{"compound": "ZrNbMoIr", "space_group": "F-43m, cubic", "system": "neutral Nb on the Zr site, 32-atom supercell", "method": "r²SCAN", "electronic DOS in a window of about ±0.4 eV centered on the Fermi energy [states/eV per atom]": 0.506}
{"compound": "(001) AuBiTe surface", "space_group": "P2_13, cubic", "system": "13.8 Å thick layer", "method": "HSE12s", "remark": "doubtful: it includes the strain energy of another functional's geometry", "surface energy per unit area [J m⁻²]": 0.2}
{"compound": "(100) SrCu2AsSb surface", "space_group": "P4/nmm, tetragonal", "system": "4.4 Å thick layer", "method": "r2SCAN+SOC", "electronic DOS in a window of about ±0.2 eV centered on the Fermi energy [states/eV per atom]": 0.434}
{"compound": "ordered InP0.5As0.5", "space_group": "Cm, monoclinic", "system": "In-site Mg (site 1 of 8), sublattice concentration 1/16", "method": "GGA-PBEsol", "remark": "doubtful: it relaxed to a cell whose proportions differ from the given one's by over 8%", "substitutional energy [eV]": 0.1}